Calculated properties

| formula | symmetry | case | method | remark | result |
|---|---|---|---|---|---|
| gaseous Co(CH3N(CH3)NH)(acac) | - | acac: acetylacetonate | ωB97M-V//ωB97X-D3(BJ) | a ground state's spin is unsure | doublet–quartet gap, E_doublet − E_quartet 1.7 kJ mol⁻¹ |
| HfO2 | Pca21 | N on O's site next to N on O's site, charge +1, at a 3-fold site of O, C1 symmetry, local vibrational mode: the only one, mainly a stretch of N-N | RPBE at r2SCAN's lattice | its lab check passed, but had no case like this | harmonic wavenumber 1069 1/cm |
| H interstitial near the SiO2–Ge(001) interface | - | 5.6 Å into the amorphous SiO2 from interface 2, bonded to 1 O at charge +1, bonded to 1 Si at charge -1 | TASK | one site in one model; one charge is only metastable; the same calculation in HSE06 missed its lab check | thermodynamic transition level ε(0/-1) relative to the Ge valence band maximum -0.47 eV |
| a rearranged form of bare monoclinic ZrO2(001), after replacing 2.8 O per nm² by S | - | 1.07 nm² cell | rev-vdW-DF2//r2SCAN+rVV10 | - | shift of the vacuum level from the unmodified surface, relative to the potential deep in the slab 0.47 eV |
| HfB2 | P6/mmm | H_{i}, most stable site, H next to 1 B, H taken from H2 gas | RPBE on rescaled r2SCAN geometries | not checked against measurements | heat of solution without zero-point correction 1.81 eV; solution energy including r2SCAN zero-point energy 1.94 eV |
| amorphous InGaZnO4 | - | Ga atom (bonded to 5 O; 3.59 Å from the defect) at an O vacancy holding one H (charge -1; as H on metal; the missing O was bonded to 1 In, 1 Ga and 1 Zn; nearest metals Ga at 1.7 Å, Zn at 1.7 Å, In at 2.4 Å, Ga at 2.6 Å and In at 2.9 Å) | DFT (r2SCAN) | not checked against measurements; a learned potential made the glass; it may ionize in a larger cell; metals trap two of the electrons, and in HSE06 such forms are almost never as stable as charge +1; without the cell's charged background, about 0.2 eV higher per unit of positive charge; with the core hole its sign may differ | initial-state Ga 1s core-level shift (CLS) from the mean Ga binding energy in the defect-free film -0.17 eV; initial-state gallium 1s core-electron binding energy minus that of the same atom without the defect -0.08 eV |
| α-cristobalite SiO2(101) with 4.9 single silanols per nm² | - | etch step (*O)2GeF2 + HF(g) + H2O(g) → (*O)GeF3 + *OH + H2O(g) (HF breaking the Ge-O back bond, with H2O as the proton's relay; once the site has reacted with 1 HF; Ge in place of the reacting Si atom), 1.63 nm² cell | HSE06-D3(BJ)//r2SCAN+rVV10 with a CCSD(T) cluster correction | r2SCAN+rVV10 missed its lab check on barriers; the saddle may be that of another motion | barrier height ΔE‡ above the adsorbed pre-reaction complex 0.96 eV; TS energy relative to isolated reactants -0.34 eV; Ea,rev (from an intermediate) 0.51 eV; overall activation barrier including desorption (largest uphill energy difference from any state to a later one) 1.11 eV |
| amorphous Ga2O3 | - | Ga atom (bonded to 5 O; 3.62 Å from the defect) at interstitial H (charge +1; as a hydroxyl; nearest metals Ga at 2.5 Å, Ga at 2.5 Å, Ga at 2.6 Å, Ga at 2.8 Å and Ga at 2.8 Å) | LAK on r2SCAN geometries | such values missed their lab check; a learned potential made the glass | C_Q(⁷¹Ga) 27.8 MHz |
| a-HfAl2O5 | - | one N2 molecule | r2SCAN+rVV10 | not checked against measurements; a learned potential made the glass; for the intact gas, which may also react with the glass; in some cells counted from a lower form of the glass | median lowest-site insertion energy E_ins (5 cells, free-gas reference, negative = bound) 0.81 eV; median solution energy over 5 cells with zero-point correction (most favourable site in each, relative to the free gas, negative if bound) 0.88 eV |
| aqueous reaction of H2O2 with GeH2(GeH3)-GeH3 (a model cluster for germanium) that oxidizes the Ge–Ge bond | - | 1 further explicit water, etchant at 1 mol/L, one-step oxidation | LC-ωPBE-D3(BJ)/SMD//B3LYP-D4 | this method missed its lab check; the change with temperature is unreliable; ωB97M-V's barriers for Ge and SiGe are far above those from measured etch rates | log10 of the per-bond transition state theory rate in s⁻¹ at 80 °C in 1 M etchant -18.8 |
| the aqueous cleavage of the Si-O bond of Si(CH2Cl)(CH3)2-OSiH3 (a cluster model of a silylated oxide or low-k film) by HF2⁻ | - | 3 further explicit waters, etchant at 1 mol/L, associative path | PBE0-D3(BJ)/SMD//B3LYP-D4 | this method missed its lab check; the change with temperature is unreliable | log10 of the per-bond transition state theory rate in s⁻¹ at 80 °C in 1 M etchant -0.9 |
| aqueous conversion of [TaO(C5H7O2)2(OH)] (distorted octahedral, singlet, ligand bound by 4 carbonyl O) to [TaO(C5H7O2)(C5H8O2)(OH)2] (octahedral, singlet, ligand bound by 3 carbonyl O, protonated at carbonyl O) | - | balanced by liquid water; ligand, in any protonation state: acetylacetonate | r2SCAN-D4/SMD//B3LYP-D4 with no outer waters | not checked against measurements | Gibbs energy change under standard-state conditions at 25 °C 25.8 kJ mol⁻¹ |
| reaction RuO(dmpd)* → RuO* + dmpd* on Ru(0001) | - | dmpd: 2,4-dimethylpentadienyl | harmonic transition-state theory on r2SCAN+rVV10//rev-vdW-DF2 | the same calculation in rev-vdW-DF2 missed its lab check on barriers; close to its periodic image, so may depend on the cell's size; the barrier may be far too high, as the path may not begin at the reactant's lowest pose; the saddle is mainly another motion than the bond's breaking | base-10 logarithm of the forward reaction rate constant in s⁻¹ at 200 °C 3.4; base-10 logarithm of the forward reaction rate constant in s⁻¹ at 300 °C 5.0; base-10 logarithm of the forward reaction rate constant in s⁻¹ at 400 °C 6.2; log10 of the reverse rate coefficient in s⁻¹ per surface site at 300 °C, for unit coverages of the reacting species 4.3 |
| hydroxylated α-Al2O3(0001), with 5.1 terminal OH and 5.1 bridging OH per nm² | - | C atom (bonded to 2 C and N) of intact adsorbed aniline, coverage 0.73 per nm² | HSE06 ΔSCF on r2SCAN+rVV10 geometries | not checked against measurements; at best metastable, as a reacted form is lower; a bond of the surface opens | C 1s CLS (ref. C bonded to N and 2 C in gaseous aniline) 0.94 eV |
| hydrogen-terminated silicon (100)-(2×1) with one hydrogen atom at each end of every dimer | - | band of the bend of SiH bonded to three Si (6 modes per cell) at the reacting site before the step Si-H* + Hf(NEt2)4 → Si-Hf(NEt2)3* + HNEt2, 1.2 nm² cell | rev-vdW-DF2 | not checked against measurements | integrated IR absorption intensity per cell, polarised along the surface normal 0.6 km/mol |
| the gas-phase dissociative electron attachment e⁻ + Ga(SiMe3)Cl2 → GaCl2 + SiMe3⁻ | - | - | CCSD(T)//ωB97X-D3(BJ) | not checked against measurements | thermochemical reaction threshold ΔE(0 K) 2.28 eV |